DFT results

Compound & Space group & System & Method & Remark & Result \\
\hline
amorphous InGaZnO_x (In/Ga/Zn molar ratio 2/3/1) & - & Ga atom (with a share of the trapped electrons; neighbours O at 1.85, 1.87 and 2.06 Å; nearest metal Ga at 2.47 Å; 1.79 Å from the defect) at an O vacancy holding one H (charge -1; as H on metal; the missing O was bonded to 1 In, 2 Ga and 1 Zn; nearest metals Ga at 1.6 Å, Ga at 1.8 Å, Zn at 2.5 Å, In at 2.8 Å and Ga at 3.3 Å) & DFT-r2SCAN & a learned potential made the glass; metals trap two of the electrons, and in HSE06 such forms are almost never as stable as charge +1 & n$_s$(defect) − n$_s$(no defect) within the same atom's sphere 0.11 \\
ZnTe & F-43m & interstitial H at the Te core of the 30° Shockley partial, Burgers vector 1/6⟨112⟩, line along ⟨110⟩, glide plane (111), lowest core structure found, one defect per 17.3 Å of line & DFT-r2SCAN & not checked against measurements & Fermi level above the bulk VBM at which the defect in the bulk changes between charge states +1 and -1 0.82 eV \\
alpha-Al2O3 & R-3c & Hf on Al's site next to N on O's site, charge -1, spin 1/2, about C1 symmetry, nucleus: Al with 6 O at 1.81 to 1.99 Å, 3.58 Å from the atom with the most spin & DFT-HSE06 & the isotropic part lacks core polarization & smallest-magnitude principal component of A(²⁷Al) 17.8 MHz; intermediate-magnitude principal component of A(²⁷Al) 18.1 MHz; principal ²⁷Al hyperfine coupling of largest magnitude 20.3 MHz \\
SiO$_2$ & P4$_1$2$_1$2 & tetragonal α-cristobalite, [001] tension, other five stress components relaxed & DFT-PBEsol & - & tensile stress (true) at 1% extension 0.40 GPa; tensile stress (true) at 2.5% extension 1.02 GPa \\
(0001)-oriented β-Si$_3$N$_4$ with 6.0 NH$_2$ and 6.0 NH surface species per nm² & - & band of the less bonded N-H stretch of hydrogen-bonded NH2 bonded to Hf and Si (one mode per cell) at the reacting site before the step N-H* + N-HfCl3* → (N)2HfCl2* + HCl (earlier: HfCl4 binds at N-H and loses Cl as HCl), slab model with a cell area of 1.5 nm² & r²SCAN+rVV10 & such values missed their lab check in r2SCAN+rVV10; rough for a hydrogen-bonded group & ν$_{anh}$ (Morse estimate) 3312 1/cm \\
Ge dangling bond back-bonded to two Ge and one O near the Al$_2$O$_3$/Ge(001) interface & - & 0.3 Å into the Ge from interface 2, the lower (001) face of Ge against Al2O3, total charge 0, reaction: Ge-H + H′2 → Ge-H′ + HH′ & RPBE & one path at one site in one model; not checked against measurements & reaction energy, ΔE 0.00 eV \\
chlorine-assisted abstraction H$_2$O$_2$* + Cl* → OOH* + HCl* on Mo(110) precovered with 8.9 Cl per nm² & - & periodic surface cell of 1.12 square nanometres & harmonic transition-state theory on rev-vdW-DF2 & this method missed its lab check on clean surfaces' barriers; an adsorbed state may be short-lived; only a state on top of the layer, and a chemisorbed one may have been missed; the saddle has no imaginary mode on a rigid slab; the layer rearranges into a higher form than its reference, and a lower one may exist; may be too fast, as any rise to the separated fragments isn't counted; a reactant or product has no intact minimum & log10 of the forward rate constant in site⁻¹ s⁻¹ at 200 °C and unit coverages 5.1; log10 of the forward rate constant in site⁻¹ s⁻¹ at 300 °C and unit coverages 6.1; log10 of the forward rate constant in site⁻¹ s⁻¹ at 400 °C and unit coverages 6.7 \\
β-ZrF4(100) with one added ZrF4 unit & - & reaction Zr(N2H4)* + N2H4(g) → Zr(N2H4)2* at the added Zr atom (originally bonded to 6 F), 1.54 nm² cell & RPBE//r²SCAN+rVV10 & not checked against measurements; a state may be metastable & ligand-uptake reaction energy -0.63 eV \\
defect-free single crystal of face-centered cubic Cu & - & uniaxial tension normal to (001) at 0 K, lateral lattice fixed, no shear, minimal cell (slip suppressed) & DFT-r2SCAN & - & average transverse stress at the maximum normal stress, tensile positive 14.9 GPa \\
wurtzite AlN & P63mc & Sc on Al's site next to a vacancy of N, charge -1, spin 1, about Cs symmetry, nucleus: Al with 4 N at 1.86 to 1.90 Å, 5.3 Å from the atom with the most spin, mean of 2 alike & DFT-HSE06 & the isotropic part lacks core polarization & smallest-magnitude principal component of A(²⁷Al) 12.0 MHz; intermediate-magnitude principal component of A(²⁷Al) 12.2 MHz; principal ²⁷Al hyperfine coupling of largest magnitude 14.8 MHz \\
TiSi & Pnma & antimony interstitial migration, axes b < c < a & DFT-r2SCAN & not checked against measurements & energy barrier for migration parallel to [100] 2.27 eV; 3D migration barrier 3.06 eV; dissolution energy of Sb at the rate-limiting saddle point (reference: bulk antimony) 8.21 eV; energy of the true interstitial relative to the lowest-energy configuration, in which it occupies a host site 2.42 eV; diffusion barrier between interstitial sites, excluding paths that rest on a host atom's site 0.65 eV \\
Ru(C6H6)(chd) adsorbed on Ru(10-15) precovered with 5.9 NH per nm² & - & 1.69 nm² cell, chd: 1,3-cyclohexadiene & rev-vdW-DF2 & this method missed its lab check on clean surfaces; the layer rearranges into a higher form than its reference, and a lower one may exist; an adsorbate's ring lies on the surface, and has nearly left its metal; an adsorbed state may be short-lived; the search may have missed a lower arrangement of the layer & adsorption energy difference from the bare surface (positive if weaker) 1.99 eV \\
Ag diffusion along the Σ9 (221)[1-10] symmetric tilt grain boundary in fcc Rh & - & - & DFT-PBEsol & the same calculation in r2SCAN missed its lab check & excess energy of Ag on a substitutional site over the most favorable Ag configuration there 0.00 eV; relative energy of the substitutional Ag–vacancy pair on Rh sites, referenced to the most stable Ag state there 0.68 eV; E(Ag interstitial or interstitialcy) − E(most stable Ag state there) 2.08 eV \\
GeH$_4$ adsorbed on hydroxylated rutile SnO$_2$(110), with 4.7 terminal OH and 4.7 bridging OH per nm² & - & adsorbed without dissociation, 0.78/nm² & r²SCAN+rVV10 & - & surface deformation energy 0.00 eV; E(adsorbate in adsorbed geometry) − E(relaxed free adsorbate) 0.00 eV; adsorbate-surface interaction energy E$_{int}$ at the adsorbed geometry -0.24 eV; non-local van der Waals contribution to the adsorption energy -0.17 eV; change in zero-point energy upon adsorption 0.03 eV; top harmonic vibrational wavenumber of the adsorbate 2172 1/cm \\
non-polar orthorhombic Hf$_{0.5}$Zr$_{0.5}$O$_2$ (space group Pbcn) co-doped with 6.25 cat.% Mg and 6.25 cat.% W & - & relaxed lattice parameters and positions (zero stress), one Hf$_{14}$Zr$_{14}$Mg$_2$W$_2$O$_{64}$ SQS, no configurational averaging & HSE06 on r²SCAN+rVV10 geometries & not checked against measurements & highest occupied level relative to that of the polar Pca2_1 phase, aligned at the anions -0.30 eV; lowest unoccupied level relative to that of the polar Pca21 phase, aligned at the anions 0.05 eV \\
HfZrO$_4$ & Pc & nitrogen–nitrogen defect pair (N$_\text{O}$–N$_\text{O}$), polar orthorhombic phase, Hf and Zr in alternate (001) planes, charge -1, spin 1/2, on the O site with 2 Hf and 1 Zr at a mean 2.11 Å and the O site with 2 Hf and 2 Zr at a mean 2.19 Å, about C1 symmetry, nucleus: Hf with 1 N at 2.10 Å and 6 O at 2.11 to 2.25 Å, 2.1 Å from the atom with the most spin & r²SCAN on HSE06 geometries & this charge is never the stable one; the isotropic part lacks core polarization & Hf-177 isotropic HFCC -29.3 MHz; ¹⁷⁷Hf anisotropic hyperfine parameter b (A∥ = a + 2b) 0.66 MHz \\